{"formula": "GaBNSb", "sg": "P3m1", "xc": "DFT-PBE", "DOS within ~0.2 eV of EF [states/eV per atom]": 0.127}
{"formula": "manganese disulfide(001)", "sg": "Pa-3, cubic", "case": "8.3 Å film", "xc": "DFT-PBE", "DOS within ~0.2 eV of EF [states/eV per atom]": 0.531, "spin polarisation in the vicinity of the Fermi level [%]": -69.77, "maximum local spin moment [μB]": 2.940}
{"formula": "Ti₂ZrN₃(100)", "sg": "C2/m, monoclinic", "case": "13.0 Å film", "xc": "DFT-PBEsol", "DOS within ~0.2 eV of EF [states/eV per atom]": 0.377}
{"formula": "Cu₂Ti(001)", "sg": "Cmcm, orthorhombic", "case": "10.9 Å film", "xc": "DFT-PBEsol", "DOS within ~0.2 eV of EF [states/eV per atom]": 0.714}
{"formula": "Al₂Zn(10-10)", "sg": "P-3m1, trigonal", "case": "12.1 Å film", "xc": "r2SCAN+D4", "DOS within ~0.2 eV of EF [states/eV per atom]": 0.325}
{"formula": "HfCoSi", "sg": "F-43m", "case": "(110) surface, 4.1 Å film", "xc": "DFT-PBE", "DOS within ~0.2 eV of EF [states/eV per atom]": 0.917, "maximum local spin moment [μB]": 0.000}
{"formula": "Cu₂SrO₃", "sg": "Cmmm, orthorhombic", "xc": "DFT-PBEsol", "DOS within ~0.2 eV of EF [states/eV per atom]": 0.307}
{"formula": "AlRu₂Ta(110)", "sg": "P4/mmm, tetragonal", "case": "6.6 Å film", "xc": "DFT (LDA)", "DOS within ~0.2 eV of EF [states/eV per atom]": 0.788}
{"formula": "MoTi₅N₆(100)", "sg": "C2/m, monoclinic", "case": "13.4 Å film", "xc": "DFT-PBEsol", "DOS within ~0.2 eV of EF [states/eV per atom]": 0.448}
{"formula": "CuLaSbO(100)", "sg": "P4/nmm, tetragonal", "case": "8.2 Å film", "xc": "PW91", "DOS within ~0.2 eV of EF [states/eV per atom]": 0.369}
{"formula": "CuPt-ordered Ga₂AsSb", "xc": "PBE+D3(BJ)", "remark": "doubtful", "DOS within ~0.2 eV of EF [states/eV per atom]": 0.029}
{"formula": "MoWSi₄", "sg": "P4/mmm, tetragonal", "xc": "DFT-PBE", "DOS within ~0.2 eV of EF [states/eV per atom]": 0.092}
{"formula": "δ-titanium hydride(111)", "sg": "Fm-3m, cubic", "case": "17.9 Å film", "xc": "DFT-PBEsol", "DOS within ~0.2 eV of EF [states/eV per atom]": 0.671}
{"formula": "NiMo", "case": "slab model of the (110) surface, about 11 Å thick ({100} on the underlying cubic axes), with Ag for the outermost Ni", "xc": "DFT-PBEsol", "DOS within ~0.2 eV of EF [states/eV per atom]": 0.788}
{"formula": "Cu₃Ni₂", "sg": "Immm, orthorhombic", "xc": "DFT-PBE", "DOS within ~0.2 eV of EF [states/eV per atom]": 0.906, "spin polarisation in the vicinity of the Fermi level [%]": -36.71, "maximum local spin moment [μB]": 0.199}
{"formula": "InNi₄Sb", "sg": "P-6m2, hexagonal", "xc": "DFT (LDA)", "DOS within ~0.2 eV of EF [states/eV per atom]": 0.689}